We ran r2SCAN meta-GGA on InVO4 in P-1 and found that its enthalpy of formation is -2.23 eV per atom. When FeTe2 in Pa-3 is calculated with r2SCAN meta-GGA, the enthalpy of formation is -0.04 eV per atom. When FeTe2 (ε, Pnnm) is measured, the formation enthalpy is -0.25 eV/atom (298 K). We ran r2SCAN meta-GGA on Cu2SnTe3 in Imm2 and found that its enthalpy of formation is -0.17 eV per atom. In experiments on Cu2SnTe3 (phase not stated), the formation enthalpy is -118.7 kJ/mol (298 K, EMF). We ran r2SCAN0 on β-Sr2SiO4 in P2_1/c and found that its enthalpy of formation is -3.33 eV per atom. When Sr2SiO4 (P21/c) is measured, the formation enthalpy is -2329 kJ/mol, or -3.448 eV/atom (monoclinic). When MgMnGe in P4/nmm is calculated with r2SCAN meta-GGA, the enthalpy of formation is -0.31 eV per atom. We ran r2SCAN meta-GGA on Mg16Cr7AsN24 in Pm and found that its enthalpy of formation is -0.83 eV per atom. We ran r2SCAN meta-GGA on Hf2GeSb3 in P-4m2 and found that its enthalpy of formation is -0.49 eV per atom. When SrPb3S4 in Pm-3m is calculated with r2SCAN+rVV10, the enthalpy of formation is -1.13 eV per atom. When Cu16Mg7CrSn8Te32 in I222 is calculated with r2SCAN+rVV10, the enthalpy of formation is -0.33 eV per atom. When Cu16Cd7PdO32 in I-4 is calculated with r2SCAN+U, the enthalpy of formation is -0.79 eV per atom. We ran r2SCAN meta-GGA on Hf3Al in P63/mmc and found that its enthalpy of formation is -0.24 eV per atom. We ran r2SCAN+rVV10 on K6HgSe4 in P63mc and found that its enthalpy of formation is -1.19 eV per atom. When InAlSb2 in P-4m2 is calculated with HSE06+D3, the enthalpy of formation is -0.14 eV per atom. We ran HSE06 hybrid DFT on SnO2 in Pbcn and found that its enthalpy of formation is -1.67 eV per atom. When SnO2 (tetragonal, P42/mnm) is measured, the formation enthalpy is -580.7 kJ/mol (298 K). We ran r2SCAN meta-GGA on CuIn in Pnma and found that its enthalpy of formation is 0.01 eV per atom. We ran B3LYP on La7YAg8O16 in R-3m and found that its enthalpy of formation is -2.48 eV per atom. When YIrGa3 in Pnma is calculated with r2SCAN meta-GGA, the enthalpy of formation is -0.72 eV per atom. When Sr8Bi5Cl in I-4 is calculated with r2SCAN+rVV10, the enthalpy of formation is -1.32 eV per atom. When Sr2RhO4 in I4_1/acd is calculated with r2SCAN meta-GGA, the enthalpy of formation is -2.22 eV per atom. When Mg3ZnTe4 in Pmm2 is calculated with r2SCAN+rVV10, the enthalpy of formation is -0.89 eV per atom. We ran r2SCAN+rVV10 on weberite-type Na2Te2O7 and found that its enthalpy of formation is -1.44 eV per atom. We ran r2SCAN meta-GGA on DyFe2Al in P-3m1 and found that its enthalpy of formation is -0.19 eV per atom. When Hf2N2S in P-3m1 is calculated with r2SCAN meta-GGA, the enthalpy of formation is -1.98 eV per atom. When InB3O6 in C2 is calculated with HSE06 hybrid DFT, the enthalpy of formation is -2.29 eV per atom.